DFT results

When CsY2Pb2 (I4/mmm) is calculated with DFT-PBE, the mass density is 5.88 g/cm3, the ΔE vs. competing phases is 308 meV atom⁻¹, the energy of cohesion is 3.15 eV atom⁻¹ and the density of states at the Fermi energy is 0.98 per eV per atom.
When ThSe2 (Fm-3m) is calculated with r2SCAN+rVV10, the mass density is 7.68 g/cm3, the ΔE vs. competing phases is 34 meV atom⁻¹ and the energy of cohesion is 5.95 eV atom⁻¹. When ThSe2 (PbCl2 type, Pnma) is measured, the density is 8.5 g/cm³ (X-ray density, X-ray diffraction).